First-principles data

formula & system & method & spin density integrated over the atom's Voronoi cell [electrons] \\
\hline
monoclinic hafnium oxide & nearest-neighbor Ta(Hf)–Lu(Hf) pair, charge +1, spin 1/2, about C1 symmetry, nucleus: Hf with 7 O at 2.03 to 2.29 Å, 2.14 Å from the atom with the most spin & PBEsol on HSE06 geometries & -0.010 \\
4H-silicon carbide & nearest-neighbor P(Si)–Mg(Si) pair, 4H polytype, charge +1, spin 1, on the quasi-cubic site of Si and the quasi-cubic site of Si, about C1 symmetry, nucleus: P with 4 C at 1.75 to 1.83 Å, part of the defect, 3.79 Å from the atom with the most spin & PBEsol on HSE06 geometries & 0.003 \\